Calculated properties

r2SCAN predicts that In on Ge's site next to Sn on Ge's site in diamond-cubic Ge (Fd-3m) has a lowest energy found relative to the nearest pair (charge -1, 4.01 Å apart) of -0.16 eV, a lowest energy found relative to the nearest pair (charge -1, 4.71 Å apart) of -0.20 eV and a lowest energy found relative to the nearest pair (charge -1, 5.68 Å apart) of -0.18 eV. r2SCAN predicts that the (01-12) surface of Fe3AlC (R-3m) (ending in 2 Fe over FeAlC) has a work function of 4.16 eV. PBE0 gives a nearest-neighbor C_N–Mg_B pair in h-BN (remark: C_N–Mg_B(-1) has rearranged away from the named sites) a transition level above valence band (0/-1) of 2.63 eV. r2SCAN with HSE06 band edges gives Be_B in alpha-LaB₃O₆ (site 4e, (x, y, z) = (0, 0.78, 0.25), μ limit with the lowest defect E_form) (remark: further charges may be stable) a formation energy with Fermi level in mid gap of -1.04 eV.